First-principles data

Task: estimate the r2SCAN result for a Si vacancy near the interface of HfO2/SiO2 on Si(110) (2.8 Å into the Si from interface 1, the upper (110) face of Si against SiO2, at a site bonded to 4 Si) (remark: one site in one model; shallow levels aren't counted).
Answer: stable charge across the gap of Si 0.00 e

Q: What does r2SCAN give for oxygen vacancy near the SiO2/Si(110) interface (a-SiO2 side, 0.7 Å from interface 1, site with 2 Si nearest neighbors) (remark: one site in one model; shallow levels aren't counted)?
A: The stable charge across the gap of Si is 0.00 e.

Task: estimate the HISS result for interstitial oxygen near the Si2N2O/Si(001) heterointerface (3.8 Å into the Si from interface 2, bonded to 2 Si at charge 0) (remark: one site in one model; shallow levels aren't counted).
Answer: stable charge across the gap of Si 0.00 e

Task: estimate the HISS result for B_Si close to the Si4O5N2–Si(001) interface (site with 1 N and 3 O neighbors in amorphous Si4O5N2, 1.5 Å away from interface 2) (remark: one site in one model; shallow levels aren't counted).
Answer: stable charge across the gap of Si -1 e

Q: What does TASK give for the nitrogen vacancy with added oxygen near the interface between Si3N4 and (001) silicon (d_int = 0.3 Å (in a-Si3N4, from interface #1)) (remark: one site in one model; shallow levels aren't counted; the defect moves or rebonds away from this site; includes a wider rearrangement of the stack; its depth differs with its charge)?
A: The stable charge across the gap of Si is 1 e.